{"compound": "substitutional C on the As site at the Pt(001)/GaAs(001) interface", "system": "at a coverage of 1.56 × 10¹⁴ atoms cm⁻²", "method": "HSE06", "remark": "an idealized interface; the same calculation in r2SCAN failed its lab check on Si and Ge", "n-type SBH [eV]": 1.01, "p-type SBH [eV]": 0.34}